DFT results

When substitutional Cu on the Fe site (Cu_Fe) in Ta2CrFe (No. 225) (1 in 8) is calculated with DFT (LDA) (remark: doubtful: it includes the strain energy of another functional's geometry), the substitution energy is 1.22 eV. We ran hybrid DFT (HSE06) on substitutional Co on the Ni site (Co_Ni) (site 2 of 3) in Fe3Pt2Ni5 (No. 123) (20% Co) and found that its density of states within about 0.4 eV of the Fermi level is 0.359 states/eV per atom, its spin polarisation near the Fermi level is -36.06 %, its net spin moment of the cell is 15.72 μB and its largest spin moment on one atom is 3.392 μB.